DFT results

| crystal | space group | system | method | remark | result |
|---|---|---|---|---|---|
| C2Nb4Pb | #166 | - | PET-MAD-S 1.6 (machine-learned potential) | doubtful: the cell is unstable against strain in DFT | C44 43.05 GPa; ν_VRH 0.326; longitudinal wave velocity of the polycrystalline aggregate 5.105 km/s; speed of sound (shear waves, polycrystal) 2.594 km/s; Debye temperature ΘD from the average sound velocity 346.9 K |
| CrF6RbZn | #149 | - | PET-OMat-S (machine-learned potential) | without LO-TO splitting | maximum zone-center phonon frequency (no LO-TO splitting) 508 cm⁻¹ |
| InSc2Se | #166 | +1.5% uniaxial strain along [11-20] | DFT (r2SCAN) | - | mean atomic volume 22.6 Å^3/atom |
| Sc3P2Bi | P63/mmc | - | DFT (PBEsol) | - | mean atomic volume 20.5 Å^3/atom |